DFT results

Ba2Si [Pnma] | r2SCAN | electronic permittivity by r2SCAN: 17.63
MoO3 [P4/ncc] | r2SCAN | electronic permittivity by r2SCAN: 7.38; vs measured: MoO3 (Pnma): electronic permittivity = 5.7
titanite-type CaGe2O5 [C2/c] | r2SCAN | electronic permittivity by r2SCAN: 3.54
Ba2ZrS4 [I4/mmm] | r2SCAN | electronic permittivity by r2SCAN: 6.38
BaSi5PN9 [Cm] | r2SCAN | electronic permittivity by r2SCAN: 4.20
TlHg2SbTe4 [R-3m] | r2SCAN | electronic permittivity by r2SCAN: 17.15
KAs4O6Br [P6/mmm] | r2SCAN | electronic permittivity by r2SCAN: 3.75
CsAgH2 [I-42d] | r2SCAN | electronic permittivity by r2SCAN: 4.99